DFT results

According to GGA-PBEsol, KLiSn4Cl10 [No. 97] has a hole effective mass (harmonic mean over directions) of 1.201 m0. According to MACE-MPA-0 (machine-learned potential), Pb3MgSe4 [I4/mmm] (remark: without LO-TO splitting) has a maximum zone-center phonon frequency (no LO-TO splitting) of 200 cm^-1. At the MACE-MPA-0 (machine-learned potential) level, Nb2W3Mo4 [P-3m1] shows a compression modulus of 324 GPa. At the HSE level, Ba4GeTeIBr [No. 74] (Imma order with 50% unlike pairs) shows a ρ of 4.598 g cm⁻³, a mean NN distance of 3.368 Å, an a-axis lattice constant of 9.830 Å, a unit-cell edge length b of 10.02 Å and a cell parameter along the c axis of 14.03 Å. At the GGA-PBEsol level, Sr2Au6Ge [No. 225] shows a formation energy per atom of -0.46 eV atom⁻¹. At the r²SCAN level, CaSF6 [No. 12] (remark: doubtful: two programs disagree under PBEsol) shows an a-axis lattice constant of 9.329 Å and a cell parameter along the c axis of 5.458 Å. According to r²SCAN, Co2AgNi5 [No. 3] (+1.5% biaxial strain in the (001) plane, other dimensions held) has a mean NN distance of 2.476 Å, a shortest Ag–neighbor distance in the first coordination shell of 2.565 Å and a maximum distance from Ag to its first-shell neighbors of 2.623 Å. According to HSE, LiPbTeF [P4/nmm] has a calculated E_g^dir of 1.858 eV. According to rev-vdW-DF2, Mo4S6TeSe [No. 6] has a V/N of 19.0 Å³ per atom. Measurements on unstrained TiRu (B2, Pm-3m) find a band gap of 0 eV (a metal, no gap). At the HSEsol level, B2 TiRu [Pm-3m] (-1.5% uniaxial strain along [111]) shows a calculated E_gap of 0.00 eV. According to r²SCAN, Pt5Cu7 [No. 65] has a V/N of 13.3 Å³ per atom. At the EAM (force field) level, PtAg [No. 166] shows a V/N of 15.7 Å³ per atom. According to SevenNet-l3i5 (machine-learned potential), Mg3Ga2O6 [No. 160] has a compression modulus of 140 GPa. According to r2SCAN+D3(BJ), rhombohedral Sb [R-3m] (+3% shear strain between [11-20] and [0001]) has a strain energy E_s of 2.966 meV/atom and a shear stress of 1.090 GPa. According to TPSS, Ag3Cl5 [No. 12] (+3% uniaxial strain along [010]) has a density of states within about 0.2 eV of the Fermi energy of 0.294 states/eV per atom. According to vdW-DF2, Pt5Ni3 [No. 123] (spins alternating (110) planes) has a density of states within about 0.4 eV of the Fermi energy of 1.655 states/eV per atom and a largest atomic spin magnetic moment of 0.258 μ_B. According to mBEEF, HfAl3C3Si [R3m] (remark: doubtful: it includes the strain energy of another functional's geometry) has a formation energy per atom of -0.10 eV atom⁻¹. According to HSE, Mn3IrRhTe8 [Cm] (at 4 GPa) (remark: doubtful: it relaxed to a cell whose proportions differ from the given one's by over 8%) has a V/N of 24.2 Å³ per atom. According to AM05, CuMoSe4 [No. 2] has a density of states within about 0.4 eV of the Fermi energy of 0.516 states/eV per atom. At the r²SCAN level, Zn3CdIr4Rh4Al4 [No. 215] shows a formation energy per atom of -0.68 eV atom⁻¹. At the AM05 level, CrGe2 [No. 180] (remark: doubtful: the gap is so narrow that the bands may be inverted) shows a hole effective mass (harmonic mean over directions) of 1.127 m0. At the HSE03 level, Al2GaP2As [No. 107] (+0.5% biaxial strain in the (110) plane) shows a calculated E_gap of 0.00 eV. According to SevenNet-l3i5 (machine-learned potential), CrIr2Ni9 [No. 123] has a formation energy per atom of 0.00 eV atom⁻¹. At the WC level, Li6AsSb [No. 187] shows a V/N of 18.1 Å³ per atom. At the GW (G0W0 from r2SCAN) level, BaLi4Sb2 [R-3m] (+6.75% shear strain between [0001] and [11-20]) shows an energy at which optical absorption first reaches 10 per micrometre of 2.269 eV, a reflectance at 589 nm of 32.09 %, a 589 nm refractive index of 3.610, an optical constant k at λ = 589 nm of 0.111, a 193 nm refractive index of 1.124 and an optical constant k at λ = 193 nm of 2.128. At the GGA-PBEsol level, MnCN2 [No. 187] (remark: doubtful: the gap is so narrow that the bands may be inverted) shows a m_e* of 1.59 m0. According to r²SCAN, NdGa2Sb [No. 123] has a density of states within about 0.2 eV of the Fermi energy of 0.969 states/eV per atom, a spin polarization around the Fermi energy of 55.12 % and a largest atomic spin magnetic moment of 2.834 μ_B. According to HSE, BaSrScNbO6 [No. 146] (remark: doubtful) has a hole effective mass (harmonic mean over directions) of 2.270 m0. According to PET-OMAD-S (machine-learned potential), VNi2Si [No. 11] (at 10 GPa) has a V/N of 10.9 Å³ per atom. According to HSE, tetragonal SrSnO3 (at 3 GPa) has an energy at which optical absorption first reaches 10 per micrometre of 5.448 eV, a reflectance at 589 nm of 9.337 %, a 589 nm refractive index of 1.880, an optical constant k at λ = 589 nm of 0.000, a 193 nm refractive index of 2.090 and an optical constant k at λ = 193 nm of 0.227. At the r2SCANh level, CSe2 [No. 60] shows a calculated E_g^dir of 2.884 eV. According to r2SCAN+D3(BJ), SnV2S5Te [No. 156] has a V/N of 20.3 Å³ per atom.